Calculated properties

the H₃O⁺-assisted cleavage of the Si-N bond in SiH₃-NHSiH₃ (a model cluster for hydrogen-rich silicon nitride or polysilazane) by aqueous HF (3 more waters included explicitly, 1 mol dm⁻³ etchant with its components already associated, proceeds associatively) was studied in ωB97M-V/C-PCM//B3LYP-D4 (remark: this method missed its lab check; ωB97M-V's Si-N barriers are far below those from measured etch rates), where its overall free-energy barrier ΔG‡ (25 °C, largest climb from the reactants or any earlier minimum) equals 23.7 kJ mol⁻¹ and its log10 of the Eyring rate constant per bond (s⁻¹) at 25 °C and 1 M preassociated etchant equals 8.6.
Within scalar-relativistic LDA, an isolated neutral Sc–Mo atom pair (state: lowest found, energy reference: free atoms) (remark: not checked against measurements) is found to have an interatomic potential energy U(r) at r = 2 Å of -3.554 eV.
Within a mean-field microkinetic model on RPBE//rev-vdW-DF2 (worse than guessing on published processes), Rh(C₂H₄)₂(acac)/O₂ thermal ALD of Rh on Rh(111) with an additional H₂ pulse at the end of each cycle (doses: 10 Pa for 2 s then 100 Pa for 10 s then 100 Pa for 10 s, with 5 s purges, acac: acetylacetonate) (remark: this model missed its lab check; the model has no sink for the precursor's carbon, so any that stays limits growth; no growth of Rh; that may be false, as this functional puts deposition too far uphill) is found to have a net Rh deposition per ALD cycle at 100 °C of 0.00 atoms/nm², a net Rh deposition per ALD cycle at 200 °C of 0.00 atoms/nm² and a net Rh deposition per ALD cycle at 300 °C of 0.00 atoms/nm².
Within transition-state theory on r²SCAN+rVV10, the reaction N-H* + Hf(OiPr)4 → N-Hf(OiPr)3* + iPrOH (Hf(OiPr)4 = tetraisopropoxohafnium) at a full inhibitor layer of acetylacetone (enol) (bound by Hacac + NH2* → C5H7O2* + NH3; 3.4 per nm²) on amorphous Si3N4 with 4.3 NH2 and 4.3 NH per nm² (1.16 nm² cell, gas at 10 Pa) (remark: not checked against measurements; crowded by its periodic images; from a constrained structure, not a true saddle; its edge-sharing tetrahedra may be unusually reactive; one patch of a glass that a learned potential made; the final products' energy is unknown; the slab has a lower form; with estimated vibrations) is found to have a log10 of the net rate per site in s⁻¹ at 150 °C, for this reaction in the absence of competing ones of -53.7, a log10 of the net rate per site in s⁻¹ at 250 °C, for this reaction in the absence of competing ones of -44.6 and a log10 of the net rate per site in s⁻¹ at 350 °C, for this reaction in the absence of competing ones of -38.4.
the decomposition of chemisorbed or physisorbed NCH₂CHN to surface-bound CH₂CHN and N on Al/Ni-terminated NiAl(110) was studied in RPBE//rev-vdW-DF2 (remark: not checked against measurements), where its energy change of the surface reaction, each species adsorbed on its own equals 0.29 eV.
Within r²SCAN+rVV10//rev-vdW-DF2, H2 adsorbed on Si-terminated PtSi(011) (axes b < a < c) (remark: the same calculation in rev-vdW-DF2 missed its lab check) is found to have an adsorption energy (negative values indicate binding) of -0.05 eV.
Within RPBE//r²SCAN+rVV10, the reaction O-GaMe2* + O → O-GaMe(CH2)* + OH (hydrogen abstraction by a radical; following O-H* + GaMe3 → O-GaMe2* + CH4; the grafted Ga is bonded to one O and one OH of the surface) on hydroxylated β-Ga₂O₃(010) surface (5.8 terminal OH nm⁻², 5.8 bridging OH nm⁻²) (lateral cell area of 1.37 nm²) (remark: not checked against measurements; a spin crossing wasn't calculated) is found to have an activation energy from the adsorbed state of 0.16 eV and an E_TS relative to separated reactants of -0.14 eV.
Within LAK ΔSCF on r²SCAN geometries, a Ti atom (bonded to 1 O at 2.05 Å and 5 N at 2.06 to 2.15 Å; in the electrode's outer plane against the amorphous HfO2) in a stack of amorphous HfO2 and amorphous SiO2 between TiN(001) electrodes with 1.7 more O per nm² (remark: atoms' shifts narrowly missed their lab check; one small model of the interface) is found to have a Ti 2p3/2 XPS peak position in binding energy (E_F = 0, calibrated to one measured peak) of 455.25 eV and a Ti 2p core-level shift relative to the mean binding energy inside the electrode of 0.25 eV.
Within DD-r²SCAN, Cu substituting for Zr in m-zirconia (lowest-energy configuration for each charge state) (remark: the supercell may bias an open shell's anisotropy; not checked against measurements) is found to have a lowest principal value of the force dipole tensor at defect charge q = -2, Fermi level at the top of the valence band (positive when it dilates the crystal) of -2.1 eV, a middle of the three eigenvalues of the elastic dipole P, charge state q = -2, Fermi level pinned at the VBM, P > 0 for expansion of 2.6 eV and an elastic dipole tensor, max. principal value (q = -2, E_F at VBM, > 0 for expansion) of 7.3 eV.
BrMo₃S₃ (R3̄, no. 148) (r2SCAN-optimized geometry) was studied in r²SCAN + SOC, where its ballistic conductance per unit area across the (0001) plane equals 0.169 ×10¹⁵ S/m², its ballistic conductance per unit area across the (101̄0) plane equals 0.191 ×10¹⁵ S/m², its ballistic conductance per unit area across the (112̄0) plane equals 0.193 ×10¹⁵ S/m² and its ballistic conductance per unit area across the (101̄1) plane equals 0.186 ×10¹⁵ S/m².
C_Ir in the outermost atomic layer of Ir(111) (carbon relaxes away from the ideal site) was studied in rev-vdW-DF2 (remark: metastable, as the impurity lies lower away from the site), where its height h of C above the top atoms of the bare surface equals -0.86 Å, its off-centre displacement of the carbon atom equals 1.78 Å, its r(C–nearest Ir) equals 2.00 Å, its partial charge on C from Bader analysis equals -0.50 e and its largest host-lattice atomic displacement u_max equals 0.20 Å.
the gas-phase dissociative electron attachment e⁻ + HfMeCl → HfCl⁻ + CH3 was studied in CCSD(T)//ωB97X-D3(BJ) (remark: not checked against measurements; spin-contaminated), where its 0 K thermochemical limit for the reaction equals 2.61 eV.
Si dangling bond back-bonded to two N and one O near the Si₂N₂O/Si(001) interface (3.4 Å into the amorphous Si2N2O from interface 2, total charge 0, reaction: Si-H + H2O → Si-OH + H2) was studied in RPBE (remark: one path at one site in one model; not checked against measurements), where its E_rel of the initial state (ref. charge-neutral passivated site alone and free H₂O) equals 1.09 eV, its relative energy of the transition structure (zero: neutral passivated defect alone + gaseous H₂O) equals 2.85 eV and its energy of the final state with respect to the neutral passivated site alone and a free H₂O molecule equals 0.70 eV.
Ni_4 cluster on the clean distorted cubic TaN(100) surface (lowest total energy among the structures sampled, no cluster-surface reaction) was studied in PBEsol (remark: the same calculation in r2SCAN+rVV10 missed its lab check; a much lower form may have been missed; a soft, vacancy-free slab, unlike the real crystal; the flat form isn't level), where its binding energy per atom relative to isolated adatoms (positive = bound) equals 0.56 eV, its single-atom removal energy, referenced to an isolated adatom on the surface equals 0.73 eV, its energy per atom relative to the bulk metal equals 0.94 eV, its energy released per atom on forming the adsorbed cluster from free gas-phase atoms (positive if exothermic) equals 4.52 eV and its splitting energy into 2-atom + 2-atom adsorbed clusters equals 0.55 eV.
Within PBEsol ΔSCF on r²SCAN+rVV10 geometries, a C atom (bonded to 3 H and C; 3.4 Å above the adsorbate-free surface's top heavy atom) of intact adsorbed AlEt3 on pristine C54 TiSi₂(001) (θ = 0.64 nm⁻²) (remark: its lab check passed, but had no case like this; the thin slab distorts; the surface is metastable, as it has a lower form) is found to have a BE(C 1s) relative to the Fermi edge with single-line experimental calibration of 285.02 eV.
Within PBEsol, a single Mo adatom on Cu(100) with Ti in a quarter of its top layer (remark: the adatom is metastable, as it's lower once it enters or rearranges the surface; the added element's arrangement is assumed) is found to have a shortest adatom–Ti bond length at the global-minimum site of 2.05 Å, an adsorption height at the most stable site, measured from the clean surface's topmost atom of 1.30 Å, a Bader charge at the most stable site of -0.01 e and an absolute value of the Hirshfeld-projected spin moment on the adatom, most stable site of 0.08 Bohr magnetons.
Within LAK, SrCo2Al9 (P6/mmm) (r2SCAN structure) is found to have a ballistic conductance per unit area across the (0001) plane of 0.265 ×10¹⁵ S/m², a ballistic conductance per unit area across the (101̄0) plane of 0.183 ×10¹⁵ S/m², a ballistic conductance per unit area across the (112̄0) plane of 0.180 ×10¹⁵ S/m² and a ballistic conductance per unit area across the (101̄1) plane of 0.258 ×10¹⁵ S/m².
Y,Nb-codoped polar orthorhombic HfO₂ (Pca2₁) with 6.25% Y and 6.25% Nb on the cation sites (cell relaxed to zero stress, single Hf₂₈Y₂Nb₂O₆₄ SQS, all units switched together through Pbcm, oxygen penetrating the cation planes) was studied in r²SCAN+rVV10 (remark: not checked against measurements), where its transition-state energy for polarization switching, relative to the initial polar state equals 156.2 meV per formula unit, its energy offset of the reversed-polarization state from the starting state, without dopant migration equals 1.2 meV per formula unit and its half the switched polarization along c equals 67.7 μC/cm2.
Within B2GP-PLYP-D3(BJ)//ωB97X-D3(BJ), gaseous Nb(NtBu)(OH) (name: (tert-butylimido)(hydroxo)niobium) (remark: not checked against measurements; a ground state's spin is unsure) is found to have a vertical ionisation energy (VIE) of 6.45 eV, an adiabatic ionization energy (AIE) of 6.13 eV, an AEA of 0.75 eV and a VDE (anion) of 1.00 eV.
Within RPBE//rev-vdW-DF2, Rh(cyclo[CCHCHCHCH])(CO)2 adsorbed on Si-terminated MnP-type RhSi(011) (axes b < a < c) (remark: the same calculation in rev-vdW-DF2 missed its lab check) is found to have an E_form using solid Rh and CH₄, H₂O and H₂ gases as references of 10.21 eV.
the reaction NH* + O* → OH* + N* on Mo(110) was studied in harmonic transition-state theory on r²SCAN+rVV10//rev-vdW-DF2 (remark: the same calculation in rev-vdW-DF2 missed its lab check on barriers), where its common logarithm of the rate constant of the forward reaction in s⁻¹ per site, at 200 °C and unit coverages equals -3.6, its common logarithm of the rate constant of the forward reaction in s⁻¹ per site, at 300 °C and unit coverages equals -0.7, its common logarithm of the rate constant of the forward reaction in s⁻¹ per site, at 400 °C and unit coverages equals 1.3 and its log10 of the reverse rate coefficient in s⁻¹ per surface site at 300 °C, for unit coverages of the reacting species equals 7.1.
The oxygen recoil atom in disilicon dinitride oxide (Si₂N₂O) (sinoite structure, c < b < a, PKA bonded to 2 Si, 200-atom supercell, 0 K, recoil direction about 3° from [01̄0] and 100° from the direction to a bonded neighbor, single trajectory, PKA energy 13.1 eV) was studied in r²SCAN molecular dynamics, where its PKA kinetic energy at t = 2.68 fs equals 12.59 eV, its PKA kinetic energy at t = 4.48 fs equals 11.69 eV, its PKA kinetic energy at t = 6.29 fs equals 10.45 eV, its PKA kinetic energy at t = 8.17 fs equals 9.03 eV, its PKA kinetic energy at t = 12.26 fs equals 6.25 eV and its PKA kinetic energy at t = 18.45 fs equals 3.56 eV.
a free-standing (100) slab of nonpolar orthorhombic (Pbcn) Hf₀.₅Zr₀.₅O₂ with 6 cation layers (uncapped, strained +3% along both in-plane axes, Hf and Zr each occupying every other cation plane, face indexed on a 4.9 × 5.7 × 5.2 Å lattice) was studied in one-shot HSE06 on r²SCAN+rVV10 orbitals and geometries (remark: not checked against measurements), where its E_surf (mean of both faces, relative to the equally strained crystal) equals 1.61 J/m2, its excess energy over the strain-free bulk monoclinic polymorph (P21/c) equals 634.9 meV per cation and its parent-crystal energy at the film's strain, referenced to the bulk monoclinic P21/c phase at zero strain equals 108.5 meV per cation.
Within r²SCAN+rVV10, BF₃ on the bare ruthenium (0001) surface (intact molecule, surface coverage 0.99 nm^-2) (remark: this method missed its lab check) is found to have an E_ads (negative for stable adsorption) of -0.36 eV.